Crystal & Space group & System & Method & Result \\
\hline
Ag2Cu3PdSn2 & Pm & -1.6% uniaxial strain along [100] & DFT-PBE & mean density of states in a window of roughly ±0.2 eV centred on E_F 0.321 states/eV per atom; uniaxial stress (tension positive) -1.108 GPa \\
Cl2Sc & Fm-3m & - & DFT-PBEsol & mean density of states in a window of roughly ±0.2 eV centred on E_F 1.759 states/eV per atom; mean magnitude of the group velocity on the Fermi surface 1.300 10⁵ m/s; intraband plasma frequency ω_p (isotropic average) 2.531 eV; product of resistivity and electron mean free path, averaged over directions 12.01 10⁻¹⁶ Ω m² \\
Hf2MgNb & Pmm2 & - & DFT-r2SCAN & mean density of states in a window of roughly ±0.2 eV centred on E_F 0.914 states/eV per atom; mean magnitude of the group velocity on the Fermi surface 2.228 10⁵ m/s \\
TiPdTe2S2 & P2/m & - & LAK & mean density of states in a window of roughly ±0.2 eV centred on E_F 0.378 states/eV per atom \\